r2SCAN gives orthorhombic MgSnN2 (carriers: electrons, per-atom: 0.1) a superconducting temperature with 0.1 electrons per atom in r2SCAN of 7.0 K, a superconducting temperature by anisotropic theory with 0.1 electrons per atom in r2SCAN of 7.3 K, an electron-phonon coupling λ with 0.1 electrons per atom in r2SCAN of 0.65 and a logarithmic mean energy of the phonons that couple with 0.1 electrons per atom in r2SCAN of 24.3 meV.
r2SCAN gives orthorhombic Ra1 S2 Se1 Sn1 (space group Pnma, no. 62) (carriers: electrons, per-atom: 0.1) a superconducting temperature with 0.1 electrons per atom in r2SCAN of 15.5 K, a superconducting temperature by anisotropic theory with 0.1 electrons per atom in r2SCAN of 15.8 K, an electron-phonon coupling λ with 0.1 electrons per atom in r2SCAN of 1.76 and a logarithmic mean energy of the phonons that couple with 0.1 electrons per atom in r2SCAN of 9.0 meV.
r2SCAN predicts that rhombohedral Al4 C7 Si4 (space group R-3m, no. 166) (carriers: electrons, per-atom: 0.1) has a superconducting temperature with 0.1 electrons per atom in r2SCAN of 13.6 K, a superconducting temperature by anisotropic theory with 0.1 electrons per atom in r2SCAN of 19.5 K, an electron-phonon coupling λ with 0.1 electrons per atom in r2SCAN of 0.78 and a logarithmic mean energy of the phonons that couple with 0.1 electrons per atom in r2SCAN of 27.8 meV.
r2SCAN gives cubic Cd1 O4 Sc2 (space group Fd-3m, no. 227) (carriers: electrons, per-atom: 0.1) a superconducting temperature with 0.1 electrons per atom in r2SCAN of 12.0 K, a superconducting temperature by anisotropic theory with 0.1 electrons per atom in r2SCAN of 18.0 K, an electron-phonon coupling λ with 0.1 electrons per atom in r2SCAN of 0.92 and a logarithmic mean energy of the phonons that couple with 0.1 electrons per atom in r2SCAN of 17.9 meV.
r2SCAN predicts that trigonal Bi2 Mg2 Te5 (space group P-3m1, no. 164) (carriers: electrons, per-atom: 0.1) has a superconducting temperature with 0.1 electrons per atom in r2SCAN of 8.7 K, a superconducting temperature by anisotropic theory with 0.1 electrons per atom in r2SCAN of 8.8 K, an electron-phonon coupling λ with 0.1 electrons per atom in r2SCAN of 1.85 and a logarithmic mean energy of the phonons that couple with 0.1 electrons per atom in r2SCAN of 4.6 meV.